Calculated properties

With MGGAC, we obtain for V substituting for Si in SiS2 (space group P21/c) (1 in 12) a net spin magnetization integrated over the cell of 1.025 μ_B and a highest spin magnetic moment among all atomic sites of 1.105 μ_B.
With mBEEF, we obtain for the P_Zn defect in ZnN6 (space group C2, No. 5) (doped with 12.5% phosphorus) a net spin magnetization integrated over the cell of 1 μ_B and a highest spin magnetic moment among all atomic sites of 0.333 μ_B.
With TASK, we obtain for the Se_Br defect in Li5NBr2 (space group Immm, No. 71) (substituted fraction x = 1/8) a net spin magnetization integrated over the cell of 1 μ_B and a highest spin magnetic moment among all atomic sites of 0.293 μ_B.
With r2SCAN meta-GGA, we obtain for the Mg_W defect in Ba3W2O9 (space group R-3c, No. 167) (substituted fraction x = 1/4) a net spin magnetization integrated over the cell of 4 μ_B and a highest spin magnetic moment among all atomic sites of 0.769 μ_B.